Sigma-3 (22-1)/(001)[1-10] asymmetric tilt grain boundary in face-centered cubic Al by PBEsol (remark: the same calculation in r2SCAN missed its lab check) -> grain boundary energy 0.380 J/m²
Σ11 (441)/(-2-25)[1-10] asymmetric tilt grain boundary in bcc W by RPBE (remark: the same calculation in r2SCAN missed its lab check) -> grain boundary energy 2.525 J/m²
Ru (hcp) bicrystal with a (40-45) symmetric tilt boundary, rotation axis [1-210] by PBEsol (remark: the same calculation in r2SCAN missed its lab check) -> grain boundary energy 1.884 J/m²
(201) twin in MnP-type NiSi by RPBE (remark: not checked against measurements) -> grain boundary energy 0.703 J/m²
BCC Mo asymmetric tilt GB (Σ3, GB planes (552)/(112), tilt axis [1-10]) by RPBE (remark: the same calculation in r2SCAN missed its lab check) -> grain boundary energy 1.733 J/m²
Sigma-3 (111)[1-10] symmetric tilt grain boundary in face-centred cubic Ir by r2SCAN (remark: this method missed its lab check; sensitive to the k-points) -> grain boundary energy 0.236 J/m², excess volume per area 0.00 Å
asymmetric 51.7° grain boundary (6 -8 5)/(2 0 -1) (Σ25) in fluorite CoSi2 by RPBE (remark: not checked against measurements; may depend on the cell's size) -> grain boundary energy 1.05 J/m²
the asymmetric 60° grain boundary (-9 3 4)/(-5 -1 20) in C11b WSi2 by RPBE (remark: not checked against measurements) -> grain boundary energy 1.44 J/m²
Σ99(771)[1-10] symmetric tilt CSL boundary in face-centred cubic Rh by PBEsol (remark: the same calculation in r2SCAN missed its lab check; a lower structure may exist; may depend on the cell's size) -> grain boundary energy 1.245 J/m²
the Σ15 (5-12)[11-2] symmetric tilt grain boundary in fcc Cu by PBEsol (remark: the same calculation in r2SCAN missed its lab check) -> grain boundary energy 0.988 J/m²
Σ13 (31-40)[0001] symmetric tilt grain boundary in hcp Re by PBEsol (remark: the same calculation in r2SCAN missed its lab check) -> grain boundary energy 1.795 J/m²
asymmetric 61.9° grain boundary (1 -5 5)/(-7 -1 1) (Σ17) in A15 Mo3Al by PBEsol (remark: not checked against measurements; may depend on the cell's size) -> grain boundary energy 2.07 J/m²
the Σ99 (557)[1-10] symmetric tilt grain boundary in diamond-cubic C by HSE06 (remark: not checked against measurements; a lower structure may exist) -> grain boundary energy 2.704 J/m²
the asymmetric 45° grain boundary (-3 0 -1)/(5 -3 4) in C11b MoSi2 by r2SCAN (remark: not checked against measurements) -> grain boundary energy 2.04 J/m²
the Σ67 (337)[1-10] symmetric tilt grain boundary in fcc Au by PBEsol (remark: the same calculation in r2SCAN missed its lab check; a lower structure may exist; may depend on the cell's size) -> grain boundary energy 0.368 J/m²
Σ43 (556)[1-10] symmetric tilt grain boundary in bcc Ta by RPBE (remark: the same calculation in r2SCAN missed its lab check; a lower structure may exist; may depend on the cell's size) -> grain boundary energy 1.252 J/m²